Calculated properties

formula  symmetry  case  functional  remark  result
monoclinic wolframite ScNbO$_4$  -  $\mathrm{Mg_{Sc}}$ center  DFT-HSE06  further charges may be stable  (3+/+) CTL above the VBM 0.90 eV; (3+/+) CTL below the CBM 4.31 eV; (+/−) CTL above the VBM 0.99 eV; (+/−) CTL below the CBM 4.22 eV
BaAs2O6  C2/c  (110) surface, ending in O over Ba, from the bulk band edges  DFT-HSE06  -  E$_{vac}$ − E$_{CBM}$ 2.31 eV
(100)-oriented Pd$_3$In$_7$ surface  Im$\bar{3}$m  terminated by Pd over 4 In and, on the other side, terminated by Pd$_4$In$_4$ over Pd  DFT-r2SCAN  -  γ$_{avg}$ 1.03 J/m²; average isotropic surface stress (positive = tensile) 0.3 N/m
Lu2CCl2  R-3m  -  r2SCAN+rVV10  -  layer thickness d (between outermost atomic centres) 6.03 Å; lattice strain on going from bulk to free-standing monolayer 0.0 %; layer-to-layer distance in the crystal 9.03 Å; shortest interlayer contact distance d$_{min}$ 3.65 Å
LaBi$_3$Te$_6$  P2$_1$/m  $\mathrm{Bi_{La}}$ center, in the growth limit that most favours this defect  r2SCAN+rVV10 with HSE06 band edges  further charges may be stable  formation energy (E$_F$ = E$_g$/2) 0.24 eV
Fe$_x$In$_{1-x}$PO$_4$ (x = 0.25)  Cmcm  random-alloy phase  r2SCAN+U  -  ⟨d$_{NN}$(Fe–O)⟩ 2.06 Å; ⟨d$_{NN}$(In–O)⟩ 2.17 Å
(010)-oriented GaAl$_4$Sb$_5$ surface  Imm2  terminated by AlSb over AlSb and GaSb, from the bulk band edges  DFT-HSE06  -  VBM depth below vacuum 5.12 eV
SrSeO$_4$  P2$_1$/c  $\mathrm{Ba_{Sr}}$ center, assuming phase equilibrium with the bulk decomposition products  r2SCAN with HSE06 band edges  further charges may be stable  formation energy (E$_F$ = E$_g$/2) 0.35 eV
Ca$_2$Zr$_3$O$_8$  C2/m  $\mathrm{F_{O}}$ center, Wyckoff site 4i, x = 0.4, y = 0, z = 0.57  r2SCAN with HSE06 band edges  further charges may be stable  (+/0) CTL above the VBM 4.70 eV; (+/0) CTL below the CBM 0.70 eV
MgZn$_3$O$_4$  Cm  $\mathrm{Mg_{i}}$ center  DFT-HSE06  further charges may be stable  (2+/+) CTL above the VBM 2.85 eV; (2+/+) CTL below the CBM 0.22 eV; (+/0) CTL above the VBM 3.02 eV; (+/0) CTL below the CBM 0.05 eV
(10$\bar{1}$1)-oriented AlRhO$_3$ surface  P6$_3$/mmc  terminated by a half layer of Rh over 2 O  DFT-r2SCAN  -  surface energy σ 1.96 J/m²
θ-Al$_2$O$_3$  -  ($\mathrm{Si_{Al}}$ + $\mathrm{Ga_{Al}}$) complex  DFT-HSE06  -  net spin moment at charge +1 0 μ_B; net spin moment at charge -1 0 μ_B
SrCoGa  P4/nmm  -  r2SCAN+rVV10  -  ΔH$_f$ -0.19 eV per atom
(001)-oriented C$_4$H$_8$K$_2$N$_4$NiO$_{10}$ surface  P2$_1$/c  terminated by H (out of H$_2$ON) over HO, a half layer of O, a half layer of O, N, K, HON (out of H$_2$ON) and C, from the bulk band edges  DFT-HSE06  -  E$_{vac}$ − E$_{CBM}$ 2.04 eV
(001)-oriented FeSb$_2$Se$_4$ surface  C2/m  terminated by Se over Sb, from the bulk band edges  r2SCAN+rVV10  -  VBM depth below vacuum 4.46 eV
BaMnP  P4/nmm  -  r2SCAN+rVV10  -  exfoliation energy (E$_{exf}$) 55.8 meV/Å²; E$_{exfol}$/atom 153 meV/atom; N(E$_F$) of the monolayer 0.87 per eV per atom; work function W of the 2D sheet 2.93 eV; layer thickness d (between outermost atomic centres) 5.76 Å
ZnIn$_2$TeSe$_3$  P1  $\mathrm{Ho_{In}}$ center, under growth conditions most conducive to the defect, on the 1a site at (0.26, 0.77, 0.51)  r2SCAN+rVV10 with HSE06 band edges  -  energy of formation for net charge +1 with the electron chemical potential at the VBM 1.27 eV; energy of formation for net charge 0 with the electron chemical potential at the VBM 1.47 eV; energy of formation for net charge -1 with the electron chemical potential at the VBM 3.70 eV; energy of formation for net charge -2 with the electron chemical potential at the VBM 5.30 eV
YNi2B2C  I4/mmm  (101) surface, ending in half a plane of Y over Ni  DFT-r2SCAN  -  surface energy σ 2.15 J/m²
β-TaON  P21/c  self-trapped electron  DFT-r2SCAN  no self-trapped carrier was found  energy gain upon self-trapping 0.00 eV
NaBr·2H$_2$O  P2$_1$/c  $\mathrm{F_{O}}$ center, Wyckoff position 4e at (0.22, 0.01, 0.72)  DFT-HSE06  -  (+/−) CTL above the VBM 2.82 eV; (+/−) CTL below the CBM 2.92 eV
(010)-oriented BaAg$_2$CuV$_2$O$_8$ surface  P$\bar{1}$  terminated by O over O, Ag and AgVO  DFT-r2SCAN  -  surface energy σ 0.47 J/m²
(10$\bar{1}$1)-oriented LiScS$_2$ surface  R$\bar{3}$m  terminated by a half layer of Li over S, from the bulk band edges  DFT-HSE06  -  E$_{vac}$ − E$_{CBM}$ 3.50 eV
(102)-oriented CaNiAl$_6$ surface  P4/mmm  terminated by Al over 2 Al  DFT-r2SCAN  -  displacement of surface aluminum atoms away from the middle of the slab -0.39 Å
(110)-oriented Ba$_2$NiO$_4$ surface  I4/mmm  terminated by a half layer of O over Ba$_2$NiO$_2$  DFT-r2SCAN  -  direction-averaged surface stress (tensile positive) 0.7 N/m
(01$\bar{1}$2)-oriented 1:2 ordered perovskite Ba$_3$MgNb$_2$O$_9$ surface  -  terminated by a half layer of O over BaNbO  DFT-r2SCAN  -  surface energy σ 0.94 J/m²
GaAlTe2  P-6m2  Te vacancy, site 2i at 2/3 1/3 0.14, in the growth that favours it most  r2SCAN+rVV10 with HSE06 band edges  further charges may be stable  formation energy (E$_F$ = E$_g$/2) 1.91 eV
Zn$_2$TeSe  I$\bar{4}$2d  $\mathrm{Se_{Zn}}$ center, in the growth limit that most favours this defect  r2SCAN+rVV10 with HSE06 band edges  -  formation energy (E$_F$ = E$_g$/2) 2.38 eV
PbSbS2Cl  P21/m  -  DFT-HSE06  -  calculated E$_g$ (monolayer) 1.97 eV
InN  F-43m  Sn on In's site, in equilibrium with the phases into which the crystal would decompose  r2SCAN with HSE06 band edges  further charges may be stable; Its formation energy is below zero at every Fermi level, so either the crystal takes up this defect in bulk, or a competing phase that would limit it isn't listed  energy of formation for net charge +1 with the electron chemical potential at the VBM -1.35 eV; energy of formation for net charge 0 with the electron chemical potential at the VBM -0.89 eV
(010)-oriented Ag$_3$VSe$_2$S$_2$ surface  Cmm2  terminated by a half layer of Ag over S, from the bulk band edges  DFT-HSE06  -  VBM depth below vacuum 6.77 eV
MgSn2O3  Pnma  Mg on Sn's site, site 4c at 0.27 0.25 0.5  DFT-HSE06  further charges may be stable  (0/2−) CTL above the VBM 1.37 eV; (0/2−) CTL below the CBM 0.26 eV
ZnO2  Pa-3  (210) surface, ending in half a plane of O over half a plane of Zn, half a plane of O, half a plane of O, half a plane of Zn, half a plane of O and O, from the bulk band edges  DFT-HSE06  -  VBM depth below vacuum 6.46 eV